Simulation summary

Calculations on MoCl5 adsorbed on a full inhibitor layer of bis(dimethylamino)dimethylsilane (bound by SiMe2(NMe2)2 + H* → SiC4H12N* + C2H7N; 1.4 per nm²), less one molecule per cell, on Cu2O(100) with 5.6 bridging OH per nm² (a model of copper's native oxide) (1.43 nm² cell) with HSE06-D3(BJ)//r2SCAN+rVV10 (remark: not checked against measurements; its electronic state is in doubt) yield a molecular adsorption energy, E(surface + molecule) − E(surface) − E(molecule) of -2.88 eV.
With harmonic transition-state theory on r2SCAN+rVV10//rev-vdW-DF2, we obtain for bond cleavage in NH₃* to yield NH₂* and H* on Ir(111) with an acetylacetonate adlayer of 3.1 ligands nm⁻² (1.61 nm² cell, acac: acetylacetonate) (remark: the same calculation in rev-vdW-DF2 missed its lab check on clean surfaces' barriers; the layer rearranges into a lower form than its reference; the layer has a lower arrangement that the search missed; the search may have missed a lower arrangement of the layer) a base-10 logarithm of the per-site reverse rate constant in s⁻¹ at 300 °C and unit coverages of 8.5.
With HSE06 on r2SCAN geometries, we obtain for a Ga atom (bonded to 5 O at 1.86 to 2.08 Å) in gallium zinc oxide (amorphous, 5 Ga per 1 Zn) (pristine structure from quench run 2) (remark: such values missed their lab check; a learned potential made the glass) a ⁷¹Ga QCC (C_Q) of -17.8 MHz.
Calculations on the reactant complex of the gas-phase reaction HfI4 + Si(OH)(NH2)3 → Hf(OSi(NH2)3)I3 + HI (singlet; second reactant: a molecular model of a silanol on nitride; surface modeled: silicon nitride) with ωB97M-V//ωB97X-D3(BJ) (remark: not checked against measurements) yield a ΔH(298 K) relative to separated reactants of -143.1 kJ mol⁻¹.
With r2SCAN+rVV10 on rescaled rev-vdW-DF2 geometries, we obtain for subsurface interstitial O under the Ni/Si-terminated NiSi(111) surface (axes b < a < c, the most weakly bound atom of an adsorbed layer of 10.4 O atoms/nm² (8 per cell), with the others left on the surface, most stable site 2.15 to 4.3 Å deep) (remark: the same calculation in rev-vdW-DF2 missed its lab check on pure metals; the layer reconstructs the surface, and other reconstructions may be lower) a ΔE vs. O(ads) of 2.66 eV.
With r2SCAN+rVV10//rev-vdW-DF2, we obtain for an adlayer of PF3 on Co/Si-terminated CoSi(100) (1.17 nm² cell) (remark: not checked against measurements; at best metastable in rev-vdW-DF2; a forced packing, past saturation; the slab's lower magnetic state isn't used) an average binding energy per adsorbate at 6.0 per nm², with negative meaning bound of -1.75 eV.
Calculations on SiF2 adsorbed on Si/Ti-terminated Ti5Si3(0001) with detailed balance with unit sticking on rev-vdW-DF2 (remark: this method missed its lab check on binding energies; the program warned about an electronic state) yield a log10(kd/s⁻¹) for desorption at 200 °C of -10.4, a log10(kd/s⁻¹) for desorption at 300 °C of -5.5 and a log10(kd/s⁻¹) for desorption at 400 °C of -2.2.
With RPBE//r2SCAN+rVV10, we obtain for the reaction Cl* + H* → HCl(g) (recombinative desorption) at neighbouring atoms of two dimers in one row (Si-Cl and Si-H) on Si(001)-(2×1) with spectator H adatoms and a single Sn atom buried directly below the reaction site (2.36 nm² supercell) (remark: not checked against measurements) a net reaction energy to the desorbed, separated products of 2.74 eV, an E_rxn, adsorbed final state, no desorption of 2.78 eV and an E_des of the gaseous product of -0.04 eV.
Calculations on surface-bound Ru(c-C(CH₂CH₂)CHCHCHCHCH) on Ru (10-15) with rev-vdW-DF2 yield a net adsorbate charge (Bader partitioning of the electron density) of -0.39 e, a ΔΦ_ads at an area of 1.35 nm² per adsorbate of -0.70 eV and a highest unscaled harmonic adsorbate frequency ω_max of 3076 cm-1.
Calculations on the gas-phase dissociative electron attachment e⁻ + TiCpF3 → TiF3⁻ + Cp with PBE0-D3(BJ)//ωB97X-D3(BJ) (remark: not checked against measurements) yield a thermochemical threshold Eth(0 K) of 2.17 eV.
Calculations on the aqueous equilibrium [Pb(H2O)6]²⁺ + C3H2O4²⁻ ⇌ [Pb(C3H2O4)(H2O)3] + 3 H2O (ligand, in any protonation state: malonate) with ωB97M-V/C-PCM//B3LYP-D4 with no outer waters (remark: the same calculation in ωB97M-V/SMD missed its lab check) yield a log10 of the association constant at 25 °C of 18.1.
Calculations on the transformation of Br₂ plus Si(OH)(SiH₃)₃ into SiBr(OH)(SiH₃)₂ plus SiH₃Br under aqueous conditions (1 M undissociated species in pure water, implicit solvent only) with ωB97M-V/C-PCM//B3LYP-D4 (remark: checked against only a few measurements) yield a G(products) − G(reactants) at 25 °C of -292.7 kJ mol⁻¹.
With RPBE//rev-vdW-DF2, we obtain for WOF₄* + SiH₃* → WOF₃* + SiH₃F* on tetragonal WSi₂(112) (Si termination) (remark: the path may rise further; only an estimate, as no saddle converged) an activation barrier with respect to the separately adsorbed reactants of 0.60 eV.
With ωB97M-V//ωB97X-D3(BJ), we obtain for the unimolecular decomposition of the free HfH₂ cation to H + HfH⁺ (remark: not checked against measurements; spin-contaminated) a ΔE of dissociation at 0 K of 2.59 eV.
Calculations on randomly placed Ni vacancies in Ni2Al3 (space group P-3m1) (3.0 per 100 lattice sites, or 8% of the Ni sites) with r2SCAN on PBEsol geometries yield a g(EF), electronic density of states per atom at the Fermi level of 0.28 states/(eV atom).
With RPBE, we obtain for the Σ73 (981)[-111] symmetric tilt grain boundary in fcc Cu (remark: not checked against measurements; a lower structure may exist; the work of separation may be too high; may not be converged; may depend on the cell's size) a work of separation of 2.29 J m⁻².
With r2SCAN+rVV10, we obtain for GaCl3 adsorbed on fluorinated monoclinic HfO2(-111), with 18.3 F per nm² (coverage 0.76 per nm², intact) (remark: not checked against measurements; counts from the monomer, though the vapour can be largely dimers; the surface is metastable, as it has a lower form; a bond of the surface opens) an adsorption energy, defined as E(adsorbate/surface) − E(surface) − E(free adsorbate) of -1.01 eV.
Calculations on an O atom (neighbours Ga at 1.86 Å (which has 4 O), Zn at 2.04 Å (4 O), In at 2.13 Å (4 O), In at 2.46 Å (6 O); 2.4 Å from the defect) at an O vacancy holding one H (charge +1; as H on metal; the missing O was bonded to 1 In, 1 Ga and 2 Zn; nearest metals Zn at 2.0 Å, Zn at 2.0 Å, In at 2.2 Å, Ga at 2.5 Å and Zn at 3.4 Å) in amorphous In-Ga-Zn-O (In:Ga:Zn = 1:1:2) with r2SCAN meta-GGA (remark: not checked against measurements; a learned potential made the glass; without the cell's charged background, about 0.2 eV higher per unit of positive charge; with the core hole its sign may differ) yield an initial-state oxygen 1s core-electron binding energy minus its mean value in the film without defects of 0.74 eV and an initial-state O 1s core-level shift (CLS) from the same atom's binding energy in the pristine structure of 0.59 eV.
Calculations on CCHCHCC/Mo(111) with rev-vdW-DF2 (remark: this method missed its lab check) yield a formation energy w.r.t. CH₄(g) + H₂(g) of 4.21 eV.
With r2SCAN molecular dynamics, we obtain for the recoil ejection of Si from the surface of clean Si(100) (p(2×2), buckled dimers) (kick 25° from the outward normal at a random open azimuth to the Si atom, which has 3 Si-Si bonds to the surface and is outermost, 1.18 nm² cell at 0 K, one trajectory after a recoil of 9.555 eV) a ΔE_pot at 79.77 fs of 6.34 eV and a ΔE_pot at 104.48 fs of 6.89 eV.
Calculations on the gas-phase reaction GeH3(OMe) → GeH4 + HCHO with transition-state theory on PBE0-D3(BJ) (remark: not checked against measurements; a structure keeps a stray imaginary mode) yield a log10 k∞ (s⁻¹) at 200 °C of -17.0, a log10 k∞ (s⁻¹) at 300 °C of -11.8 and a log10 k∞ (s⁻¹) at 400 °C of -8.1.
Calculations on germanium-doped Hf₀.₅Zr₀.₅O₂ in the polar Pca2_1 phase, Ge on 6.25% of cation sites (biaxially strained (-2%) (111) film, single Hf₁₅Zr₁₅Ge₂O₆₄ SQS, coherent polarization reversal by exchange of the polar and nonpolar spacer layers) with DFT-LDA (remark: the same calculation in r2SCAN+rVV10 missed its lab check; real films switch at far lower fields) yield an intrinsic coercive field from the maximum slope of the switching path, forward of 7.2 MV/cm and an intrinsic coercive field for backward switching, from the steepest slope of the energy path of 7.1 MV/cm.
Calculations on a Ga atom (bonded to 4 O at 1.82 to 1.90 Å) (the lower in coupling of 2 such) in amorphous InGaZnO4 (cooled at 270 K/ps) (defect-free, quenched sample 6) with HSE06 on r2SCAN geometries (remark: such values missed their lab check; a learned potential made the glass) yield a ⁷¹Ga QCC (C_Q) of -20.2 MHz.
With HSE06 + Boltzmann transport with a constant mean free path, we obtain for Pt₃O₄ (space group Pm-3n) (r²SCAN geometry) (remark: the same calculation in r2SCAN missed its lab check) a 295 K ordinary Hall coeff. (low field, − for electrons, + for holes) of 0.977 ×10⁻¹⁰ m³/C.
Calculations on a bilayer of α-In2Se3-type Ga2S3 (fourfold side up) on α-In2Se3-type Ga2S3 (fourfold side down) sliding from AbBcA BaCcB to AbBcA CbAaC stacking (stacking listed bottom to top, anions in uppercase) with optB86b-vdW (remark: the same calculation in r2SCAN+rVV10 missed its lab check; sensitive to the choice of valence shells) yield a shear domain wall width (Frenkel-Kontorova model) of 3.89 nm.
With HSE06 hybrid DFT, we obtain for the Al(Ga)-Hᵢ associate in hexagonal GaN (charge-state-specific ground-state geometry) (remark: not checked against measurements) a lowest of the three principal elastic dipole components, charge -1, Fermi level pinned to the VBM (positive = lattice dilation) of -0.6 eV, a second-largest principal value of the elastic dipole tensor Pij at q = -1 with the Fermi level at the valence band edge (positive sign for expansion) of 0.6 eV and a highest principal component of the elastic dipole tensor, P_max (charge state -1, Fermi level at the valence band maximum, positive for expansion of the host) of 5.9 eV.
With DFT (PBEsol), we obtain for the band of the Hf-Cl stretch of Cl bonded to Hf (2 modes per cell) at the reacting site after the step HfCl4 → HfCl3* + Cl* on Ge(100)-p(2×2) (clean, buckled dimers) (1.3 nm² surface cell) (remark: not checked against measurements; the product may have lower forms) an IR band intensity per simulation cell (electric field along the surface normal) of 31 km/mol.
With r2SCAN meta-GGA, we obtain for In₂O₃ (cubic, Ia-3) with a substitutional Nb content of 9.5×10²⁰/cm³ (3.12% of In lattice sites) (ordered neutral dopants, site CN = 6 (O neighbors), undoped-host lattice (r2SCAN), site sym. 2, w/o SOC) (remark: not checked against measurements; another form is close in energy, and other methods may prefer it) a shift of the lowest VBM sublevel (doped − undoped) of -0.299 eV, a SW of the lowest VBM sublevel of 8 %, a doping-induced shift of the second-lowest sublevel of the split valence band edge of -0.060 eV and a share of the valence-band-edge spectral weight in the second-lowest split level of 82 %.
Calculations on the N(O)-S(O) associate in alpha-quartz SiO₂ (charge -1, atom: N with 2 Si at 1.61 to 1.63 Å, part of the defect) with r2SCAN ΔSCF (remark: such values missed their lab check) yield a N 1s core-level shift with respect to N_O in the -1 charge state of 0.18 eV, a N 1s BE shift due to initial-state effects, relative to the N-on-O defect at q = -1 of 0.29 eV and a N 1s XPS shift due to final-state effects (referenced to nitrogen substituting for oxygen in the -1 charge state) of -0.11 eV.
Calculations on a full inhibitor layer of trimethoxy(phenyl)silane (bound by SiPh(OMe)3 + H* → SiC8H11O2* + CH4O) on amorphous Al2O3 with 7.2 OH per nm² (1.11 nm² cell, 2.7 molecules per nm²) with r2SCAN+rVV10 (remark: one patch of a glass that a learned potential made; sensitive to the site; the full layer is bonded otherwise than a lone molecule; the slab has a lower form) yield a mean Si–O bond distance between adsorbate and surface of 1.61 Å, an average total Bader charge of the largest chemisorbed fragment of a molecule of 0.81 e and a change in cell dipole moment relative to the uninhibited surface, positive with the positive end outward of 0.38 e Å.
Calculations on the AlH₃I* + TiI₃* ⟶ TiHI₃* + AlH₂I* step at the Al-terminated γ-TiAl (110) slab with rev-vdW-DF2 (remark: this method missed its lab check; a bond is so stretched that an adsorbate may be little more than its pieces; the saddle is only one stage's, and another may be higher; DFT didn't follow the whole path) yield an activation barrier with respect to the separately adsorbed reactants of 0.19 eV.
Calculations on an O atom (of a hydroxyl; neighbours Zn at 1.99 Å (which has 4 O), Zn at 2.01 Å (4 O), Zn at 2.02 Å (4 O); H at 0.995 Å; 1.0 Å from the defect) at interstitial H (charge +1; as a hydroxyl; nearest metals Zn at 2.5 Å, Zn at 2.5 Å, Zn at 2.5 Å, Zn at 2.6 Å and Zn at 2.7 Å) in indium zinc oxide (amorphous, 1 In per 3 Zn) with r2SCAN with a full core hole (remark: such values missed their lab check; a learned potential made the glass) yield a shift in the O K-edge absorption threshold with respect to the same atom without the defect of 1.94 eV and an O K-edge absorption centroid shift relative to the same atom without the defect of 1.25 eV.